| Compound | Symmetry | Case | Functional | Remark | Result |
|---|---|---|---|---|---|
| otherwise H-saturated Si(110) surface | - | band of the symmetric Si-H stretch of SiH3 bonded to Ge (one mode per cell) at the reacting site before the step SiH3* → SiH* + H2(g) (at two bonded surface atoms (Ge-SiH3 and Ge-H)), cell area 1.3 nm² | rev-vdW-DF2 | not checked against measurements | infrared band strength per cell for out-of-plane polarisation 31 km/mol |
| monoclinic HfO2 | P21/c | Si on Hf's site next to a vacancy of O, in its lowest form at each charge | HSE06 | not checked against measurements | V_rel (q = 0) 2.2 Å³; biaxial strain coefficient of the formation energy, (001) plane, tensile strain positive, charge state q = 0 21 meV/%; slope of defect formation energy vs. axial tensile strain, uniaxial stress in the [100] direction, q = 0 13 meV/% |
| (101)-oriented α-cristobalite SiO2 with single ≡Si–OH groups at a surface concentration of 4.9 nm⁻² | - | MoCl5 adsorbed, 1.63 nm² supercell | HSE06-D3(BJ)//r2SCAN+rVV10 | not checked against measurements; includes a surface proton's move | molecular adsorption energy (negative if bound) -1.16 eV |
| the reaction Rh(hfac)(CO)2* → Rh(hfac)(CO)* + CO* on Rh(211) | - | hfac: hexafluoroacetylacetonate | r2SCAN+rVV10//rev-vdW-DF2 | this method puts whole depositions too far uphill; the slab's lower magnetic state isn't used | reaction energy E_rxn, non-interacting separate adsorbates -0.47 eV |
| GaN(10-10), with one F on each top Ga and one H on each top N | - | band of the bend of NH bonded to three Ga (12 modes per cell), 1.0 nm² cell | r2SCAN+rVV10 | - | ω_harm (intensity-weighted mean) 982 cm⁻¹; harmonic wavenumber with deuterium substituted for hydrogen 747 cm⁻¹ |
| tetragonal zirconia | - | Ni dopant on a Zr site | HSE06 | less sure for a partly filled d or f shell; the host's gap may be too narrow; this method missed its lab check | (2-/3-) defect level above the top of the valence band 5.03 eV; (2-/3-) defect level below the bottom of the conduction band 0.71 eV; (3-/4-) defect level above the top of the valence band 5.37 eV; (3-/4-) defect level below the bottom of the conduction band 0.37 eV |
| the reaction SiH2I2* → SiHI2* + H* on Si-terminated C49-TiSi2(021) (axes a < c < b) | - | - | harmonic transition-state theory on rev-vdW-DF2 | this method missed its lab check on barriers; it probably has a faster way to split; the saddle is mainly another motion than the bond's breaking; further bonds break past the saddle | log10 of the rate constant of the forward reaction in s⁻¹ at 200 °C 10.9; log10 of the rate constant of the forward reaction in s⁻¹ at 300 °C 11.2; log10 of the rate constant of the forward reaction in s⁻¹ at 400 °C 11.3; base-10 logarithm of the reactive sticking coefficient at 300 °C -1.7 |
| [VCl(H2O)5]+ in aqueous media | - | octahedral structure, 2S + 1 = 4 | B3LYP-D4/C-PCM with no outer waters | - | max. harmonic vib. freq. 3828 cm⁻¹ |
| hexagonal ZnO (P63mc) in which Mo substitutes for 2.08% of the Zn (dopant concentration 8.8×10²⁰ cm⁻³) | - | non-SOC calculation, ordered array of neutral impurities, host at its undoped r2SCAN lattice constants | TASK on r2SCAN geometries | not checked against measurements | EF − EC (undoped host with the same number of electrons in jellium) 1.419 eV |
| the aqueous cleavage of the Ge-Si bond of Ge(SiH3)F2-SiH3 (a cluster model of SiGe) by HF | - | 3 further explicit waters, etchant at 1 mol/L, direct path with no adduct | PBE0-D3(BJ)/SMD//B3LYP-D4 | this method missed its lab check; the change with temperature is unreliable; ωB97M-V's barriers for Ge and SiGe are far above those from measured etch rates | decadic logarithm of the Eyring–Polanyi rate per bond in s⁻¹ at 80 °C with etchant at 1 mol dm⁻³ -12.8 |
| gaseous Zn(SiH3) | - | name: (silyl)zinc | ωB97M-V//ωB97X-D3(BJ) | - | Zn 4s contribution to the orbital from which the electron is removed in vertical ionisation 42 %; Si 3p contribution to the orbital from which the electron is removed in vertical ionisation 30 %; Si 3s contribution to the orbital from which the electron is removed in vertical ionisation 9 %; portion of the vertically ionised orbital falling outside the shells occupied in the free atoms 16 %; rms radius of the hole orbital for vertical ionization 2.1 Å |
| damiaoite (PtIn2) | - | - | LAK | not checked against measurements | G/A (ballistic) across (001) 0.794 ×10¹⁵ S/m²; G/A (ballistic) across (110) 0.762 ×10¹⁵ S/m²; G/A (ballistic) across (111) 0.797 ×10¹⁵ S/m²; orientation-averaged ballistic conductance per unit area 0.784 ×10¹⁵ S/m² |